First-principles data

When MoNiAl2 (Fm-3m) (+3% biaxial strain in the (001) plane) is calculated with DFT-HSE06, the DOS within ~0.2 eV of EF is 0.688 states/eV per atom, the average Fermi velocity is 4.739 10⁵ m/s and the mean in-plane stress (negative in compression) is 7.810 GPa.

We ran PBEsol+D3(BJ)-ATM on Mg₄Se₃Te (Cm, No. 8) (+1% [010] uniaxial strain) and found that its orientationally averaged electronic relative permittivity εr,∞ is 5.029 and its n∞ (orientational average) is 2.243.

We ran DFT-PBEsol on CaPd₂Zn₂ (Fmmm, No. 69) (remark: doubtful: the k-mesh, or the interpolation on it, may be too coarse) and found that its a is 5.669 Å and its lattice constant b is 5.674 Å.

When SrP₂O₆ (C2/m, No. 12) is calculated with r2SCAN+D3(BJ)-ATM, the electron effective mass m* is 0.48 m_e.

When In2AlAs2Bi (Imm2) is calculated with DFT-HSE06 (remark: doubtful: it includes the strain energy of another functional's geometry), the formation energy per atom is -0.25 eV/atom.

We ran DFT-HSE06 on CuF3 (R-3c) (remark: doubtful) and found that its calculated energy band gap is 0.00 eV.

We ran SevenNet-l3i5+D3(BJ) (machine-learned potential) on YAlCO (R3̄m, No. 166) and found that its formation energy per atom is -1.73 eV/atom.

We ran DFT-PBEsol on MgLuAu2Zn2 (P-3m1) and found that its DOS within ~0.2 eV of EF is 0.405 states/eV per atom, its arithmetic mean of the Voigt and Reuss shear moduli is 35.18 GPa, its modulus of elasticity (Hill average) is 94.08 GPa, its elastic modulus C11 is 181.1 GPa, its elastic modulus C12 is 103.9 GPa and its elastic modulus C13 is 57.48 GPa.

We ran DFT (LDA) on Li₂CdGeSe₂Te₂ (C2, No. 5) and found that its formation energy per atom is -0.58 eV/atom.

When HfZr₂PbO₈ (I4̄2m, No. 121) (under 5 GPa pressure) is calculated with DFT-r2SCAN, the static relative permittivity is 54.5.

We ran DFT-r2SCAN on TaNb₂Rh₃ (P4/mmm, No. 123) and found that its DOS within ~0.2 eV of EF is 0.773 states/eV per atom.

When YLa (P-6m2) is calculated with DFT (LDA), the atomic volume is 31.3 Å³ per atom.

When MnFePt₂Ni₄ (C222, No. 21) is calculated with r2SCAN+rVV10, the total magnetic moment per atom is 1.31 μB per atom.

When TiBiS₂ (P6̄m2, No. 187) (+1.8% shear deformation between [112̄0] and [0001]) is calculated with DFT-PBEsol, the lowest zone-center optical phonon frequency (negative if imaginary) is 40.21 cm⁻¹.

When In₂Ga₂As₃Sb (P3m1, No. 156) (biaxial ε∥ = +0.5%, (0001) plane) is calculated with GFN1-xTB (tight binding) (remark: without LO-TO splitting), the highest-frequency Γ mode without LO–TO splitting is 245 cm⁻¹.

We ran N12 on Cd₄S₃Te (Cm, No. 8) (-1.5% [100] uniaxial strain) and found that its atomic volume is 26.9 Å³ per atom.

We ran DFT-r2SCAN on Ba₂CaBi₂ (P3̄m1, No. 164) and found that its hole effective mass (harmonic mean over directions) is 0.219 m_e, its arithmetic mean of the Voigt and Reuss shear moduli is 8.11 GPa, its modulus of elasticity (Hill average) is 22.07 GPa, its elastic modulus C11 is 38.73 GPa, its elastic modulus C12 is 26.82 GPa and its elastic modulus C13 is 16.08 GPa.

We ran BLYP on Li₂ScBS₄ (I4̄, No. 82) and found that its calculated Eg^dir is 2.662 eV.

When CsBaAs (P4/nmm, No. 129) is calculated with DFT-r2SCAN, the electron effective mass m* is 0.28 m_e.

We ran DFT-r2SCAN on Ga2Te5 (I4/m) and found that its atomic volume is 32.7 Å³ per atom.

We ran AM05 on Ru₂Al₃ (I4/mmm, No. 139) (biaxial ε∥ = -3%, (110) plane) and found that its atomic volume is 12.9 Å³ per atom.

When Sc₂ZrGaN (P4/mmm, No. 123) is calculated with r2SCAN+D3(BJ)-ATM, the formation energy per atom is -1.24 eV/atom.

When Zr3W3Ge2Si (P-62m) is calculated with SCAN (remark: doubtful: it includes the strain energy of another functional's geometry), the formation energy per atom is -0.48 eV/atom.

When Mg₃Au₂In (P4/mmm, No. 123) is calculated with DFT-r2SCAN, the formation energy per atom is -0.46 eV/atom.

When Nb₂CrMn (Fm3̄m, No. 225) (in the unit cell of Nb₂CrRu) is calculated with PBEsol+SOC, the total magnetic moment per atom is 0.04 μB per atom.

When TaHfW3 (I4mm) is calculated with r2SCAN+rVV10, the DOS within ~0.2 eV of EF is 0.829 states/eV per atom.

When Cu₂InGa (P4/mmm, No. 123) is calculated with DFT-HSE06, the calculated energy band gap is 0.00 eV.

We ran PET-MAD-S 1.6 (machine-learned potential) on Hg₄MgS₄Te (Imm2, No. 44) and found that its arithmetic mean of the Voigt and Reuss shear moduli is 14.51 GPa, its modulus of elasticity (Hill average) is 39.79 GPa, its Poisson's ratio (Hill) is 0.371, its longitudinal sound velocity vl (polycrystalline) is 3.266 km s⁻¹, its shear sound speed (polycrystalline) is 1.478 km s⁻¹ and its θD from the mean sound velocity is 165.2 K.

We ran PET-MAD-S 1.6 (machine-learned potential) on Au₄In₂Sn₃BiSb₂ (I4̄2m, No. 121) and found that its Γ-point frequency of the computational cell's topmost phonon branch is 142.3 cm⁻¹ and its Au₂InSn₂Sb–Au₂InBi₂Sb mixing energy (P4̄m2 endmembers as reference) is -4.096 meV/atom.

We ran DFT-r2SCAN on YAuSe₂ (R3̄m, No. 166) and found that its electron effective mass m* is 0.33 m_e.

We ran optB88-vdW on YTiAl (P4/nmm, No. 129) and found that its DOS within ~0.2 eV of EF is 1.376 states/eV per atom.

We ran CAM-B3LYP on BeAg2SnSe4 (I-4) and found that its atomic volume is 24.9 Å³ per atom.